DFT results

We ran r2SCAN on HSE06 geometries on C on N's site next to Si on N's site in beta-Si3N4 in P63/m (charge -1, spin 1/2, on the N site with 3 Si at a mean 1.73 Å and the N site with 3 Si at a mean 1.73 Å, about C1 symmetry, nucleus: N with 3 Si at 1.71 to 1.75 Å, 1.75 Å from the atom with the most spin) (remark: this charge is never the stable one; in a test radical the isotropic part was over 25% off the all-electron value) and found that its isotropic ¹⁴N hfcc is 45.9 MHz and its nitrogen-14 anisotropic hyperfine parameter (A∥ − a)/2 is 2.05 MHz.